Calculated properties

α-PbBiVO₅ by DFT (r2SCAN) => volume 16 A^3/atom